DFT results

With vdW-DF3-opt2, we obtain for monoclinic ScTeSe4 in C2/m, No. 12 a density of 5.28 g/cm³, an energy above competing phases of 104 meV/atom and a states at Fermi level of 0.49 per eV per atom.
Calculations on rhombohedral SnCdBaP2 in R-3m, No. 166 (temperature: 600, bands: hse06, carriers: holes, doping: 19) with AMSET without the carriers' screening of phonons (r²SCAN's bands fitted to HSE06's, with spin-orbit coupling) yield a mobility of holes at 600 K by AMSET of 23 cm²/(V s), a mobility of holes at 600 K by AMSET along the second-best axis of 27 cm²/(V s), a share of polar phonons in the pure crystal's scattering of holes at 600 K of 92 %, a rate at which polar phonons scatter holes in the pure crystal at 600 K of 107.2 per ps, a mobility with 10¹⁹ holes per cm³ at 600 K by AMSET of 21 cm²/(V s) and a conductivity with 10¹⁹ holes per cm³ at 600 K by AMSET of 34 S/cm.
With r²SCAN+U, we obtain for Na3Li3Fe3(PO4)4 in I213 (remark: the magnetic order is undecided) a net magnetic moment of 0.00 μB per atom.
Calculations on monoclinic NbCo2La3O9 in P2_1/c, No. 14 (temperature: 300) with Boltzmann equation in r²SCAN+U yield a mean width of the phonons, as a share of their frequency, in r2SCAN+U at 300 K of 3.2 % and a share of the lattice thermal conductivity that is tunnelling between modes at 300 K by the Boltzmann equation in r2SCAN+U of 26.00 %.
Calculations on Cs3Rb5(SeH)4I4 in R3m with r²SCAN+rVV10 yield a volume of 38.4 Å³ per atom.
Calculations on triclinic WSn4O11 in P-1, No. 2 with r2SCAN meta-GGA yield a bulk modulus of 163 GPa.
With r2SCAN meta-GGA, we obtain for the (10-10) surface of wurtzite AlAs in P63mc a surface energy of 0.76 J/m².
With rev-vdW-DF2, we obtain for hexagonal SnKS2 in P6_3/mmc, No. 194 a density of 3.63 g/cm³, an energy above competing phases of 83 meV/atom and a states at Fermi level of 0.71 per eV per atom.
Calculations on Sr2La3Nb3O14 in C2 with r2SCAN meta-GGA yield a density of 5.68 g/cm³, an energy above competing phases of 24 meV/atom and a cohesive energy of 6.74 eV/atom.
With r2SCAN meta-GGA, we obtain for monoclinic VCuK2Se2S2 in C2/c, No. 15 a formation energy of -1.13 eV per atom.
Calculations on tetragonal SiOS in I4_1/a, No. 88 with r2SCAN meta-GGA yield a mean linear thermal expansion at 300 K in the full quasi-harmonic approximation by r2SCAN of 10.0 10⁻⁶/K and a share of the positive part of the expansion at 300 K that modes with a negative Grüneisen parameter cancel, by r2SCAN of 0.00 %.
Calculations on orthorhombic Sc3Gd5O12 in I2_12_12_1, No. 24 with HSE06 hybrid DFT yield a calculated band gap of 5.03 eV.